rev-vdW-DF2 run on CO* → C* + O* over Ni–Si-terminated NiSi(111) bearing 8.6 CO per nm², 1.16 nm² cell (remark: not checked against measurements; the layer rearranges into a higher form than its reference, and a lower one may exist; the surface itself rearranges) finished: reaction energy for separately adsorbed reactants and products = -1.26 eV
PBEsol run on otherwise H-passivated (110) surface of Si, band of the Si-H stretch of SiH bonded to Ge and two Si (one mode per cell) beside the reacting site before the step GeH4(g) → GeH3* + H* (at two bonded surface atoms (bare Ge and bare Ge)), 1.3 nm² cell finished: harm. freq. = 2061 1/cm
rev-vdW-DF2 run on α-cristobalite SiO2(101) surface with 4.9 single silanol groups per nm², band of the rock of CH3 bonded to Si (mixed with the motion of the slab's own bonds; the 3rd highest in wavenumber of 3 such; one mode per cell) at the reacting site before the step O-SiMe3* + AlCl3 → O-AlCl2* + SiMe3Cl (earlier: SiMe3(NMe2) binds at O-H and loses NMe2 as HNMe2), 1.6 nm² cell (remark: not checked against measurements; less sure, as it couples to atoms that were held) finished: infrared intensity per cell for polarization perpendicular to the surface = 0.0 km/mol
PBEsol run on Sb_Si substitution at the coincidence-site-lattice interface between tetragonal MoSi2(110) and bcc Ta(110), one solute atom per 1.06 nm², matched at 3:7 surface cells, rotated by 24.7°, Ta strained by 1.4% and -3.1% (remark: the same calculation in r2SCAN missed its lab check; an idealized interface, with no sites tried inside the Ta; the conductor would break within itself first) finished: change in Griffith work of interfacial separation per solute atom (Rice-Wang, negative if embrittling), solute on the tantalum fracture surface = -1.92 eV
HSE06 on r2SCAN+rVV10 geometries run on tetragonal (P42/nmc) Hf0.5Zr0.5O2 with Sc on 3.12% of the cation sites and H on 1.56% of the anion sites, stress-free, one quasi-random Zr16Hf15ScO63H cell (remark: not checked against measurements) finished: offset of the highest occupied level from that of the polar Pca2_1 phase, aligned at the anions = 0.12 eV, E_CBM − E_CBM(polar Pca21 phase), aligned at the anions = 0.08 eV
PBEsol on r2SCAN geometries run on hafnium(IV) carbide in Fm-3m, cadmium impurity atoms dissolved, rich limits set by the pure elements or spontaneous vacancies, ignoring other compounds (remark: the same calculation in r2SCAN missed its lab check) finished: activation energy for C-vacancy-mediated diffusion at equilibrium under Hf-rich conditions, referenced to the most stable site = 3.55 eV, Q (V_C mechanism, equilibrium, C-rich, from the most stable site) = 5.22 eV
CCSD(T)//ωB97X-D3(BJ) run on protonolysis channel of the gas-phase Ga(CH3)3 + CH3CH(CH3)OH reaction leading to Ga(CH3CH(CH3)O)(CH3)2 + CH4 (remark: the same calculation in ωB97M-V missed its lab check on activation energies; its basis overbinds saddles with such heavy atoms, so the barrier is probably too low) finished: activation enthalpy ΔH‡ at 298 K for the singlet pathway from isolated reactants = 27.6 kJ mol⁻¹
DLPNO-CCSD(T)/CBS//B3LYP-D4 plus ωB97M-V/SMD solvation run on aqueous hydrolysis of the silicon–nitrogen bond by H2O in silicon nitride modeled as the Si(NH2)2(OH)-NHSiH3 cluster, 2 further explicit waters, in pure water, associative path (remark: this method missed its lab check; the change with temperature is unreliable; ωB97M-V's Si-N barriers are far below those from measured etch rates) finished: base-10 logarithm of the per-bond Eyring rate (s⁻¹) in neat water at 80 °C = 0.4, base-10 logarithm of the per-bond Eyring rate (s⁻¹) in neat water at 160 °C = 1.0
HSE06 run on cubic yttrium sesquioxide, Zr substitutional on Y, charge 0, spin 1/2, on the Y site with 6 O at a mean 2.28 Å, about C3 symmetry, nucleus: O with 4 Y at 2.24 to 2.31 Å, 4.09 Å from the atom with the most spin, mean of 3 alike finished: ¹⁷O principal hyperfine coupling constant (smallest in magnitude) = -6.20 MHz, ¹⁷O A-tensor eigenvalue of intermediate magnitude = -6.24 MHz, ¹⁷O HFC principal value Aii (greatest in magnitude) = -11.7 MHz, A_iso^core(¹⁷O) = 1.19 MHz
DD-PBE0 on HSE06 geometries run on 4H-carborundum, vanadium substitutional on Si adjacent to a Si-site vacancy, 4H polytype, charge -2, spin 1/2, on the hexagonal site of Si and the quasi-cubic site of Si, about C1 symmetry, nucleus: Si with 4 C at 1.83 to 1.91 Å, 1.83 Å from the atom with the most spin, the lower in isotropic coupling's size of 2 such (remark: the ground state is unsure) finished: Voronoi spin population of the atom = 0.006 electrons
r²SCAN run on Re at the coincidence interface of Cu(111) with Si-terminated 3C-SiC(111), one solute atom per 0.72 nm², matched at 13:9 surface cells, rotated by 13.9°, SiC strained by -1.4% and -1.4% (remark: not checked against measurements; an idealized interface, with no sites tried inside the SiC; the conductor would break within itself first; includes a transfer of charge that parted faces wouldn't have) finished: surface segregation energy, substitutional solute in bulk Cu to the SiC fracture surface, negative if bound = -0.06 eV
PBEsol on r2SCAN geometries run on titanium diboride in P6/mmm, Cr diffusion by exchange with a vacancy, on Ti's site, paired with a vacancy of Ti (remark: the same calculation in r2SCAN missed its lab check; may not be converged with the cell's size) finished: activation energy of diffusion at a fixed vacancy concentration = 5.45 eV